First-principles data

crystal	functional	remark	valence offset (film less substrate) [eV]	conduction offset (film less substrate) [eV]
P4/nmm BaHCl(001) on I-42d CuGaS2(110)	r2SCAN+rVV10 with HSE06 band edges	-	-1.23	1.02
P-3m1 MgI2(0001) on Fm-3m SrF2(111)	r2SCAN+rVV10 with HSE06 band edges	-	2.67	-2.26
orthorhombic BaSiO3(001)/hexagonal InN(10-10) junction	r2SCAN+rVV10 with HSE06 band edges	-	-2.09	3.68
rhombohedral ZnSnF6(01-12)/tetragonal SnO2(100) junction, coincidence cell 2	r2SCAN+rVV10 with HSE06 band edges	-	-1.02	2.45
trirutile ZnSb2O6(101)/trigonal AlPO4(10-10) junction	r2SCAN+rVV10 with HSE06 band edges	-	2.00	-3.03
tetragonal Ba2SnO4(001)/cubic GaP(110) junction	r2SCAN+rVV10 with HSE06 band edges	-	-1.36	0.848
Ia-3 La2O3(110) on R3m BaTiO3(11-20)	r2SCAN+rVV10 with HSE06 band edges	-	0.338	1.58
R-3m SrCN2(01-12) on Ibam Ba2ZnAs2(010)	r2SCAN+rVV10 with HSE06 band edges	-	-2.25	1.04
orthorhombic BaTiO3(010)/fluorite CaF2(110) junction	r2SCAN+rVV10 with HSE06 band edges	-	3.05	-2.92
orthorhombic BaTiO3(010)/cubic SrF2(110) junction	r2SCAN+rVV10 with HSE06 band edges	-	3.02	-2.54
Pnnm In4Se3(100) on I4/mmm Sm2O2Te(102)	r2SCAN+rVV10 with HSE06 band edges	4f levels left out	0.502	-0.900
Pnma GeS(100) on Cmc21 Si2N2O(100), fit 2	r2SCAN+rVV10 with HSE06 band edges	-	2.88	-2.08
cubic CaO(100)/orthorhombic BaMgF4(010) junction	r2SCAN+rVV10 with HSE06 band edges	-	4.47	0.321
tetragonal FeF2(110)/rock-salt MgO(100) junction	r2SCAN+rVV10 with HSE06 band edges	-	2.05	-0.932
cubic LaAlO3(110)/cubic InP(110) junction	r2SCAN+rVV10 with HSE06 band edges	-	-2.44	1.05
SiC(110) (F-43m)/α-Cr2O3(01-12) junction	r2SCAN+rVV10 with HSE06 band edges	-	1.79	-0.534
cubic MgS(100)/orthorhombic Si2CN4(100) junction	r2SCAN+rVV10 with HSE06 band edges	-	0.150	-1.78
tetragonal AlGaAs2(112) [zincblende (110)]/ilmenite-type CaSnO3(10-14) junction	r2SCAN+rVV10 with HSE06 band edges	-	3.17	0.119
trigonal BaZnO2(01-12)/cubic BaSnO3(110) junction	r2SCAN+rVV10 with HSE06 band edges	-	1.00	2.40
orthorhombic Sr2PdO3(001)/tetragonal Th2N2Te(103) junction	r2SCAN+rVV10 with HSE06 band edges	-	-1.57	-1.58
zinc-blende ZnTe(110)/MoSi2-type OsAl2(001) junction, coincidence cell 2	r2SCAN+rVV10 with HSE06 band edges	-	-0.00884	0.991
orthorhombic SiSe2(110)/orthorhombic Bi2TeO6(111) junction	r2SCAN+rVV10 with HSE06 band edges	-	0.782	0.473
monoclinic Bi2Se3O10(100)/cubic ZnS(110) junction	r2SCAN+rVV10 with HSE06 band edges	-	-2.02	-0.728
tetragonal AlInAs2(100) [zincblende (110)]/layered antiperovskite Na4OI2(001) junction	r2SCAN+rVV10 with HSE06 band edges	-	0.366	-1.96
triclinic In4Sn3O12(01-1)/tetragonal MgF2(110) junction	r2SCAN+rVV10 with HSE06 band edges	-	2.57	-4.28
orthorhombic ThSe2(001)/orthorhombic ThS2(001) junction	r2SCAN+rVV10 with HSE06 band edges	-	0.792	0.194
cubic CaS(100)/monoclinic TaON(111) junction	r2SCAN+rVV10 with HSE06 band edges	-	1.43	1.74
rhombohedral MgTiO3(10-14)/monoclinic Al2Ge2O7(100) junction	r2SCAN+rVV10 with HSE06 band edges	-	-0.659	-1.05
hexagonal MoS2(0001)/β-Mg2V2O7(001) junction	r2SCAN+rVV10 with HSE06 band edges	-	2.46	-0.313
monoclinic Sb2AsS2(20-1)/cubic NaCl(110) junction	r2SCAN+rVV10 with HSE06 band edges	-	3.18	-2.90
Fm-3m K2O(111) on Fd-3m Si(100), fit 3	r2SCAN+rVV10 with HSE06 band edges	-	-2.43	-0.329
cubic SrF2(111)/tetragonal SrO2(001) junction	r2SCAN+rVV10 with HSE06 band edges	-	-3.38	0.986